Simulation summary

MgZnSe2 in Pmn21 by r²SCAN+rVV10 and r²SCAN -> maximum TSM electromechanical coupling k² 1.2 %, largest effective e31 of a substrate-clamped film 0.17 C/m², max. energy harvesting FoM 0.4 GPa
Ga₂GeSe in I4̄2d, tetragonal by r2SCAN -> maximum TSM electromechanical coupling k² 3.2 %, largest effective e31 of a substrate-clamped film 0.45 C/m², max. energy harvesting FoM 1.5 GPa
Cs₃B₆H₁₂S₄Br in P6₃mc, hexagonal by r2SCAN -> maximum TSM electromechanical coupling k² 1.6 %, largest effective e31 of a substrate-clamped film 0.09 C/m², max. energy harvesting FoM 0.15 GPa
RbPbIO₆ in P6₃22, hexagonal by r2SCAN -> maximum TSM electromechanical coupling k² 0.0 %, largest effective e31 of a substrate-clamped film 0.00 C/m², max. energy harvesting FoM 0 GPa
Ag₂Cu₂TiS₄ in I4̄2m, tetragonal by r2SCAN -> maximum TSM electromechanical coupling k² 7.0 %, largest effective e31 of a substrate-clamped film 0.42 C/m², max. energy harvesting FoM 2.2 GPa
CrNb₃(PO₄)₆ in R3, rhombohedral by r²SCAN+U and HSE06 -> maximum TSM electromechanical coupling k² 0.3 %, largest effective e31 of a substrate-clamped film 0.15 C/m², max. energy harvesting FoM 0.23 GPa
Ba₄SrMn₂O₉ in P321, trigonal by r²SCAN+U and HSE06 -> maximum TSM electromechanical coupling k² 0.4 %, largest effective e31 of a substrate-clamped film 0.22 C/m², max. energy harvesting FoM 0.36 GPa
Ca₂Cr₂O₅ in Ima2, orthorhombic by r²SCAN+U and HSE06 -> maximum TSM electromechanical coupling k² 1.4 %, largest effective e31 of a substrate-clamped film 0.66 C/m², max. energy harvesting FoM 3.1 GPa
AlSiCN in P3m1, trigonal by r2SCAN -> maximum TSM electromechanical coupling k² 2.4 %, largest effective e31 of a substrate-clamped film 0.60 C/m², max. energy harvesting FoM 4.4 GPa
α-LiGaSiO₄ by r2SCAN -> maximum TSM electromechanical coupling k² 0.1 %, largest effective e31 of a substrate-clamped film 0.06 C/m², max. energy harvesting FoM 0.08 GPa
hexagonal Ga₂S₃ by r2SCAN -> maximum TSM electromechanical coupling k² 0.4 %, largest effective e31 of a substrate-clamped film 0.15 C/m², max. energy harvesting FoM 0.2 GPa
ZnGaAlF6 in P312 by r2SCAN -> maximum TSM electromechanical coupling k² 8.9 %, largest effective e31 of a substrate-clamped film 0.66 C/m², max. energy harvesting FoM 4.6 GPa
ZnNi₂AsO₆ in P1, triclinic by r²SCAN+U and HSE06 -> maximum TSM electromechanical coupling k² 20.4 %, largest effective e31 of a substrate-clamped film 2.04 C/m², max. energy harvesting FoM 31.5 GPa
InAl₃N₄ in Cm, monoclinic by r2SCAN -> maximum TSM electromechanical coupling k² 6.4 %, largest effective e31 of a substrate-clamped film 0.89 C/m², max. energy harvesting FoM 8.9 GPa
Tb₃Cu₃Sb₄ in I4̄3d, cubic by r2SCAN -> maximum TSM electromechanical coupling k² 3.1 %, largest effective e31 of a substrate-clamped film 0.74 C/m², max. energy harvesting FoM 2.0 GPa
CoMnP₂O₇ in P1, triclinic by r²SCAN+U and HSE06 -> maximum TSM electromechanical coupling k² 10.1 %, largest effective e31 of a substrate-clamped film 1.26 C/m², max. energy harvesting FoM 14.2 GPa
Zn3GaRhO6 in R3m by r2SCAN -> maximum TSM electromechanical coupling k² 0.6 %, largest effective e31 of a substrate-clamped film 0.25 C/m², max. energy harvesting FoM 0.71 GPa
Cd₂BeO₃ in Cmc2₁, orthorhombic by r2SCAN -> maximum TSM electromechanical coupling k² 25.4 %, largest effective e31 of a substrate-clamped film 2.21 C/m², max. energy harvesting FoM 33.0 GPa
ScIn₂CrO₆ in R3, rhombohedral by r²SCAN+U and HSE06 -> maximum TSM electromechanical coupling k² 2.0 %, largest effective e31 of a substrate-clamped film 0.51 C/m², max. energy harvesting FoM 1.8 GPa
stannite Cu₂ZnSnS₄ by r2SCAN -> maximum TSM electromechanical coupling k² 0.9 %, largest effective e31 of a substrate-clamped film 0.21 C/m², max. energy harvesting FoM 0.4 GPa
tetragonal TmAgTe₂ by r²SCAN+rVV10 and r²SCAN -> maximum TSM electromechanical coupling k² 1.9 %, largest effective e31 of a substrate-clamped film 0.54 C/m², max. energy harvesting FoM 2.0 GPa
InVSbF₆ in P3, trigonal by r²SCAN+U+rVV10 and HSE06 -> maximum TSM electromechanical coupling k² 16.8 %, largest effective e31 of a substrate-clamped film 1.07 C/m², max. energy harvesting FoM 7.4 GPa
RhAsSe in P2₁3, cubic by r2SCAN -> maximum TSM electromechanical coupling k² 0.2 %, largest effective e31 of a substrate-clamped film 0.20 C/m², max. energy harvesting FoM 0.2 GPa
ZnBeSi2N4 in I-4 by r2SCAN -> maximum TSM electromechanical coupling k² 0.2 %, largest effective e31 of a substrate-clamped film 0.19 C/m², max. energy harvesting FoM 0.5 GPa